Simulation summary

Q: What does PBEsol on r2SCAN geometries give for dissolved Re in RhAl (Pm-3m) (rich limits set by the pure elements or spontaneous vacancies, ignoring other compounds) (remark: the same calculation in r2SCAN missed its lab check)?
A: The equilibrium E<sub>a</sub> for Rh-vacancy-assisted diffusion from the ground-state site, Rh-rich is 6.44 eV, the equilibrium activation energy Q for diffusion via Al vacancies in the Rh-rich limit, measured from its lowest-energy site is 3.79 eV, the equilibrium activation energy Q for diffusion via Rh vacancies in the Al-rich limit, measured from its lowest-energy site is 4.50 eV and the equilibrium E<sub>a</sub> for Al-vacancy-assisted diffusion from the ground-state site, Al-rich is 9.60 eV.